DFT results

formula  space group  theory  result
Lu2Si2O7  P43212  r²SCAN  mean atoms-in-molecules (AIM) charge on Lu 2.26 e; mean atoms-in-molecules (AIM) charge on Si 3.32 e; mean atoms-in-molecules (AIM) charge on O -1.60 e
Rb3Rh2IrSe6  #12  r²SCAN  mean atoms-in-molecules (AIM) charge on Rb 0.77 e; mean atoms-in-molecules (AIM) charge on Rh 0.35 e; mean atoms-in-molecules (AIM) charge on Ir 0.27 e; mean atoms-in-molecules (AIM) charge on Se -0.54 e
LaFeSb2  #51  r²SCAN  mean atoms-in-molecules (AIM) charge on La 1.50 e; mean atoms-in-molecules (AIM) charge on Fe 0.24 e; mean atoms-in-molecules (AIM) charge on Sb -0.87 e
Ti12PtAl3  #123  r²SCAN  mean atoms-in-molecules (AIM) charge on Ti 0.57 e; mean atoms-in-molecules (AIM) charge on Pt -2.73 e; mean atoms-in-molecules (AIM) charge on Al -1.38 e
HfTa3Mn4  #123  r²SCAN  mean atoms-in-molecules (AIM) charge on Hf 1.16 e; mean atoms-in-molecules (AIM) charge on Ta 0.71 e; mean atoms-in-molecules (AIM) charge on Mn -0.82 e
PaZrMoO6  #163  r2SCAN+U  mean atoms-in-molecules (AIM) charge on Pa 2.93 e; mean atoms-in-molecules (AIM) charge on Zr 2.63 e; mean atoms-in-molecules (AIM) charge on Mo 2.05 e; mean atoms-in-molecules (AIM) charge on O -1.27 e
ScZrAg6  #25  r²SCAN  mean atoms-in-molecules (AIM) charge on Sc 1.62 e; mean atoms-in-molecules (AIM) charge on Zr 1.62 e; mean atoms-in-molecules (AIM) charge on Ag -0.54 e
BeMoN2  #186  r²SCAN  mean atoms-in-molecules (AIM) charge on Be 1.72 e; mean atoms-in-molecules (AIM) charge on Mo 1.66 e; mean atoms-in-molecules (AIM) charge on N -1.69 e
Cs2CaAg2(SCN)6·2H2O  #14  r2SCAN+rVV10  mean atoms-in-molecules (AIM) charge on H 0.62 e; mean atoms-in-molecules (AIM) charge on S 0.18 e
CsRb3Zn2Pb2  #6  r²SCAN  mean atoms-in-molecules (AIM) charge on Cs 0.65 e; mean atoms-in-molecules (AIM) charge on Rb 0.70 e; mean atoms-in-molecules (AIM) charge on Zn -0.23 e; mean atoms-in-molecules (AIM) charge on Pb -1.15 e
Cd2Cr3O8  #2  r2SCAN+U  mean atoms-in-molecules (AIM) charge on Cd 1.40 e; mean atoms-in-molecules (AIM) charge on Cr 2.06 e; mean atoms-in-molecules (AIM) charge on O -1.12 e
C5H12GaN  #14  r2SCAN+rVV10  mean atoms-in-molecules (AIM) charge on N -1.26 e; mean atoms-in-molecules (AIM) charge on H -0.06 e; mean atoms-in-molecules (AIM) charge on Ga 1.33 e; mean atoms-in-molecules (AIM) charge on C 0.14 e
HfPdCuAl  #187  r²SCAN  mean atoms-in-molecules (AIM) charge on Hf 1.72 e; mean atoms-in-molecules (AIM) charge on Pd -1.92 e; mean atoms-in-molecules (AIM) charge on Cu -1.26 e; mean atoms-in-molecules (AIM) charge on Al 1.46 e
CsBaTaS4  #11  r2SCAN+rVV10  mean atoms-in-molecules (AIM) charge on Cs 0.84 e; mean atoms-in-molecules (AIM) charge on Ba 1.51 e; mean atoms-in-molecules (AIM) charge on Ta 2.03 e; mean atoms-in-molecules (AIM) charge on S -1.09 e
Ti2SbS  #160  r²SCAN  mean atoms-in-molecules (AIM) charge on Ti 1.36 e; mean atoms-in-molecules (AIM) charge on Sb -1.05 e; mean atoms-in-molecules (AIM) charge on S -1.68 e
K4BiIn3O8  #166  r²SCAN  mean atoms-in-molecules (AIM) charge on K 0.82 e; mean atoms-in-molecules (AIM) charge on Bi 1.82 e; mean atoms-in-molecules (AIM) charge on In 1.86 e; mean atoms-in-molecules (AIM) charge on O -1.34 e
V11CrB8  P2/m  r²SCAN  mean atoms-in-molecules (AIM) charge on V 0.93 e; mean atoms-in-molecules (AIM) charge on Cr 0.26 e; mean atoms-in-molecules (AIM) charge on B -1.30 e
K2Ag2ThTe4  C2/m  r2SCAN+rVV10  mean atoms-in-molecules (AIM) charge on K 0.80 e; mean atoms-in-molecules (AIM) charge on Ag 0.08 e; mean atoms-in-molecules (AIM) charge on Th 2.05 e; mean atoms-in-molecules (AIM) charge on Te -0.95 e
ZrPdAl5  #123  r²SCAN  mean atoms-in-molecules (AIM) charge on Zr 0.92 e; mean atoms-in-molecules (AIM) charge on Pd -3.70 e; mean atoms-in-molecules (AIM) charge on Al 0.56 e
YMg11Ni  #12  r²SCAN  mean atoms-in-molecules (AIM) charge on Y 1.36 e; mean atoms-in-molecules (AIM) charge on Mg 0.82 e; mean atoms-in-molecules (AIM) charge on Ni -6.37 e
Pb3Bi2Po2S4  #166  r2SCAN+rVV10  mean atoms-in-molecules (AIM) charge on Pb 1.05 e; mean atoms-in-molecules (AIM) charge on Bi 0.83 e; mean atoms-in-molecules (AIM) charge on Po -0.33 e; mean atoms-in-molecules (AIM) charge on S -1.04 e
Bi(IO3)3  P21/c  r²SCAN  mean atoms-in-molecules (AIM) charge on Bi 2.15 e; mean atoms-in-molecules (AIM) charge on I 2.71 e; mean atoms-in-molecules (AIM) charge on O -1.14 e
Ca2Au3Sb  #25  r²SCAN  mean atoms-in-molecules (AIM) charge on Ca 1.45 e; mean atoms-in-molecules (AIM) charge on Au -0.84 e; mean atoms-in-molecules (AIM) charge on Sb -0.37 e
K3MnCl6  #14  r2SCAN+U+rVV10  mean atoms-in-molecules (AIM) charge on K 0.86 e; mean atoms-in-molecules (AIM) charge on Mn 1.63 e; mean atoms-in-molecules (AIM) charge on Cl -0.70 e